Simulation summary

SrAl₂TiO₆ (space group R32), 2.5 GPa / DFT (r2SCAN) / atomic volume 9.9 Å³/atom
CsCl-type ErZn, uniaxial [110] strain of +1% / DFT (PBE) / net magnetization 1.19 μ_B/atom
TaNbN2 (space group Imm2), -3% biaxial strain in the (001) plane / DFT (PBEsol) (remark: doubtful: the gap is so narrow that the bands may be crossed or inverted) / calculated lowest direct band-gap energy E_dir 0.963 eV
MoZr₂TiSi₈ (space group Amm2) / LAK / average DOS within approximately ±0.4 eV of the Fermi level 0.399 states/eV per atom
Mg₂TlIn (space group F4̄3m) / rSCAN / E_f 0.05 eV/atom
NbSi₆C₇ (space group R3m), in the unit cell of GeSi₆C₇ / DFT (PBEsol) / calculated band gap Eg 0.00 eV
BiScH₆ (space group Fm3̄m) / PET-OMAD-S (machine-learned potential) / bulk elastic modulus 37 GPa
HfNbCSi (space group R3m) / rSCAN / average DOS within approximately ±0.2 eV of the Fermi level 0.682 states/eV per atom / mean Fermi speed 3.530 10⁵ m/s